Calculated properties

With DFT (PBEsol), we obtain for a perfect crystal of fcc Cu (pulled normal to (11-1) at 0 K with the lateral lattice held and no shear, in its smallest cell, which allows no slip, tension positive) a normal stress σ at a strain of 0% of 0.1 GPa, a normal stress σ at a strain of 3% of 7.4 GPa, a normal stress σ at a strain of 6% of 13.2 GPa, a normal stress σ at a strain of 9% of 17.8 GPa, a normal stress σ at a strain of 12% of 21.2 GPa and a normal stress σ at a strain of 15% of 23.6 GPa. With DFT (PBEsol), we obtain for a perfect crystal of WC-type TaN (pulled normal to (0001) at 0 K with the lateral lattice held and no shear, in its smallest cell, which allows no slip, tension positive) a normal stress σ at a strain of 18% of 92.9 GPa, a normal stress σ at a strain of 21% of 100.1 GPa, a normal stress σ at a strain of 24% of 105.6 GPa, a normal stress σ at a strain of 27% of 109.7 GPa, a normal stress σ at a strain of 30% of 112.3 GPa and a normal stress σ at a strain of 33% of 112.9 GPa. Calculations on the Σ5 (210)[001] symmetric tilt grain boundary in CsCl-type NiAl (uniaxial strain along the GB normal at 0 K with no lateral strain, 88-site bicrystal supercell, shortest dimension 5.7 Å, 14 Å between GBs, E_cut = 450 eV, zero strain at the clean bicrystal length, positive in tension) with r2SCAN meta-GGA yield a normal stress σ at a strain of 0% of 0.1 GPa, a normal stress σ at a strain of 3% of 7.4 GPa, a normal stress σ at a strain of 6% of 12.3 GPa, a normal stress σ at a strain of 9% of 16.0 GPa, a normal stress σ at a strain of 12% of 18.4 GPa and a normal stress σ at a strain of 12.75% of 18.8 GPa. Calculations on a perfect crystal of C11b MoSi2 (smallest cell, too small to slip, elongated along the normal to (103) at 0 K without lateral cell relaxation or shear, tensile stress counted positive) with RPBE yield a normal stress σ at a strain of 18% of 36.6 GPa, a normal stress σ at a strain of 18.75% of 36.6 GPa, a normal stress σ at a strain of 19.5% of 36.4 GPa, a normal stress σ at a strain of 21% of 35.7 GPa, a normal stress σ at a strain of 24% of 33.6 GPa and a normal stress σ at a strain of 27% of 30.8 GPa. With r2SCAN meta-GGA, we obtain for Pb-substituted Σ7 (321)[-111] symmetric tilt GB of fcc Al (1 Pb atom per 0.30 nm² of GB, loaded normal to the GB at 0 K, lateral dimensions fixed, 52-site bicrystal, minimum width 4.9 Å, GB spacing 14 Å, strain relative to the clean bicrystal length, tension positive) a normal stress σ at a strain of 0% of -2.9 GPa, a normal stress σ at a strain of 3% of 0.4 GPa and a normal stress σ at a strain of 6% of 2.2 GPa. With r2SCAN meta-GGA, we obtain for the Σ = 3 (112)/[1-10] symmetric tilt boundary in CsCl-structured IrAl (uniaxial strain along the GB normal at 0 K with no lateral strain, 40-site bicrystal supercell, shortest dimension 4.2 Å, 12 Å between GBs, E_cut = 450 eV, zero strain at the clean bicrystal length, positive in tension) a normal stress σ at a strain of 0% of 0.0 GPa, a normal stress σ at a strain of 3% of 11.1 GPa, a normal stress σ at a strain of 6% of 19.2 GPa, a normal stress σ at a strain of 9% of 25.2 GPa, a normal stress σ at a strain of 12% of 29.4 GPa and a normal stress σ at a strain of 13.5% of 30.9 GPa. Calculations on a perfect crystal of L12 Al3Sc (smallest cell, too small to slip, elongated along the normal to (210) at 0 K without lateral cell relaxation or shear, tensile stress counted positive) with RPBE yield a normal stress σ at a strain of 18% of 13.0 GPa, a normal stress σ at a strain of 21% of 13.6 GPa, a normal stress σ at a strain of 24% of 14.1 GPa, a normal stress σ at a strain of 27% of 14.3 GPa, a normal stress σ at a strain of 30% of 14.5 GPa and a normal stress σ at a strain of 33% of 14.5 GPa. Calculations on an ideal, defect-free CsCl-type RuAl lattice (smallest cell, too small to slip, elongated along the normal to (111) at 0 K without lateral cell relaxation or shear, tensile stress counted positive) with RPBE yield a normal stress σ at a strain of 0% of -0.1 GPa, a normal stress σ at a strain of 3% of 9.1 GPa, a normal stress σ at a strain of 6% of 15.9 GPa, a normal stress σ at a strain of 9% of 20.8 GPa, a normal stress σ at a strain of 12% of 24.1 GPa and a normal stress σ at a strain of 15% of 26.2 GPa.